Simulation summary

LAK on r2SCAN geometries predicts that an O atom (bonded to 2 In and 1 Ga; 4.00 Å from the defect) at an O vacancy (charge +2; the missing O was bonded to 2 In and 1 Ga; nearest metals In at 2.3 Å, Ga at 2.3 Å, In at 2.4 Å, Ga at 3.2 Å and In at 3.4 Å) in amorphous In-Ga oxide (In:Ga = 3:1) (remark: such values missed their lab check; a learned potential made the glass; includes a lasting rearrangement of the glass) has a ¹⁷O C_Q of 4.91 MHz.
HSE06 on r2SCAN geometries predicts that an O atom (bonded to 1 In and 3 Ga; to 1 In and 2 Ga without the defect; 3.06 Å from the defect) at an O vacancy (charge +2; the missing O was bonded to 3 Ga; nearest metals Ga at 2.1 Å, Ga at 2.3 Å, Ga at 2.7 Å, Ga at 2.7 Å and Ga at 3.8 Å) in amorphous oxide of In and Ga in the atomic ratio 1:5 (remark: such values missed their lab check; a learned potential made the glass; the sign means little, as η is near 1) has a ¹⁷O C_Q of 2.28 MHz.
r²SCAN gives an O atom (bonded to 1 Ga and 2 Zn; 3.84 Å from the defect) at interstitial H (charge -1; as H on metal; nearest metals Ga at 1.6 Å, Zn at 2.9 Å, Zn at 3.1 Å, Ga at 3.2 Å and Zn at 3.4 Å) in amorphous oxide of Ga and Zn in the atomic ratio 1:2 (remark: such values missed their lab check; a learned potential made the glass; usually not the lowest form at this charge) a ¹⁷O C_Q of 4.28 MHz and an asymmetry ηQ of the quadrupole coupling tensor of 0.65.
LAK on r2SCAN geometries gives an O atom (bonded to 4 In; 3.25 Å from the defect) at an O vacancy with one H 3.1 Å away (charge -1; as H on metal; the missing O was bonded to 4 In; the metals nearest to the vacant site are In at 1.7 Å, In at 1.9 Å, In at 2.2 Å, In at 3.1 Å and In at 3.7 Å) in amorphous oxide with a metal composition of In:Ga:Zn = 10:1:1 (remark: such values missed their lab check; a learned potential made the glass; it may ionize in a larger cell; metals trap two of the electrons, and in HSE06 such forms are almost never as stable as charge +1) a ¹⁷O C_Q of -1.75 MHz.
r²SCAN predicts that an O atom (bonded to 3 Ga; 2.43 Å from the defect) at interstitial H (charge +1; as a hydroxyl; nearest metals Ga at 2.4 Å, Ga at 2.4 Å, Ga at 2.8 Å, Ga at 3.0 Å and Ga at 3.1 Å) in amorphous oxide of Ga and Zn in the atomic ratio 5:1 (remark: such values missed their lab check; a learned potential made the glass) has a ¹⁷O C_Q of 4.37 MHz and an asymmetry ηQ of the quadrupole coupling tensor of 0.22.
r²SCAN gives an O atom (bonded to 1 In and 3 Zn at 1.95 to 2.19 Å) in amorphous oxide of In and Zn in the atomic ratio 2:1 (quenched structure 4, no defects) (remark: such values missed their lab check; a learned potential made the glass) a ¹⁷O C_Q of 3.30 MHz and an asymmetry ηQ of the quadrupole coupling tensor of 0.32.
LAK on r2SCAN geometries gives an O atom (bonded to 3 Ga; 2.46 Å from the defect) at interstitial H (charge -1; as H on metal; nearest metals Ga at 1.5 Å, Ga at 2.6 Å, Ga at 2.8 Å, Ga at 3.1 Å and Zn at 3.1 Å) in amorphous oxide of Ga and Zn in the atomic ratio 2:1 (remark: such values missed their lab check; a learned potential made the glass; usually not the lowest form at this charge; includes a lasting rearrangement of the glass) a ¹⁷O C_Q of 5.59 MHz.
LAK on r2SCAN geometries gives an O atom (bonded to 1 In and 3 Zn; 2.91 Å from the defect) at an O vacancy (charge +2; the missing O was bonded to 3 In and 1 Zn; nearest metals In at 2.2 Å, Zn at 2.2 Å, In at 2.5 Å, In at 2.5 Å and Zn at 3.2 Å) in amorphous In-Zn oxide (In:Zn = 1:2) (remark: such values missed their lab check; a learned potential made the glass; includes a lasting rearrangement of the glass) a ¹⁷O C_Q of 3.45 MHz.
LAK on r2SCAN geometries predicts that an O atom (bonded to 2 In and 1 Ga; 3.93 Å from the defect) at interstitial H (charge -1; as a hydroxyl; nearest metals In at 2.5 Å, In at 2.5 Å, In at 2.6 Å, In at 2.8 Å and Ga at 3.0 Å) in amorphous In-Ga oxide (In:Ga = 1:1) (remark: such values missed their lab check; a learned potential made the glass; metals trap two of the electrons, and in HSE06 such forms are almost never as stable as charge +1; includes a lasting rearrangement of the glass) has a ¹⁷O C_Q of 4.67 MHz.
HSE06 on r2SCAN geometries gives an O atom (bonded to 2 In, 1 Ga and 1 Zn; 3.66 Å from the defect) at an O vacancy holding one H (charge -1; as H on metal; the missing O was bonded to 2 In, 1 Ga and 1 Zn; nearest metals Zn at 2.0 Å, In at 2.2 Å, In at 2.3 Å, Ga at 2.5 Å and Ga at 3.3 Å) in amorphous In-Ga-Zn oxide (In:Ga:Zn = 4:1:1) (remark: such values missed their lab check; a learned potential made the glass; it may ionize in a larger cell; metals trap two of the electrons, and in HSE06 such forms are almost never as stable as charge +1) a ¹⁷O C_Q of -1.96 MHz.
HSE06 on r2SCAN geometries predicts that an O atom (bonded to 2 In and 2 Ga at 1.97 to 2.19 Å) in amorphous oxide of In and Ga in the atomic ratio 2:1 (quenched structure 5, no defects) (remark: such values missed their lab check; a learned potential made the glass) has a ¹⁷O C_Q of 3.16 MHz.
HSE06 on r2SCAN geometries predicts that an O atom (bonded to 1 Ga and 2 Zn; 3.13 Å from the defect) at an O vacancy (charge +2; the missing O was bonded to 1 Ga and 3 Zn; nearest metals Zn at 2.0 Å, Zn at 2.0 Å, Ga at 2.2 Å, Zn at 2.8 Å and Ga at 3.0 Å) in amorphous oxide with a metal composition of In:Ga:Zn = 1:3:6 (remark: such values missed their lab check; a learned potential made the glass; includes a lasting rearrangement of the glass; the sign means little, as η is near 1) has a ¹⁷O C_Q of -5.67 MHz.
LAK on r2SCAN geometries predicts that an O atom (bonded to 1 In and 2 Ga; 3.79 Å from the defect) at interstitial H (charge -1; as a hydroxyl; nearest metals Ga at 2.5 Å, Ga at 2.6 Å, In at 2.9 Å, In at 3.1 Å and Ga at 3.3 Å) in amorphous oxide of In and Ga in the atomic ratio 1:2 (remark: such values missed their lab check; a learned potential made the glass; it may ionize in a larger cell; metals trap two of the electrons, and in HSE06 such forms are almost never as stable as charge +1) has a ¹⁷O C_Q of 4.00 MHz.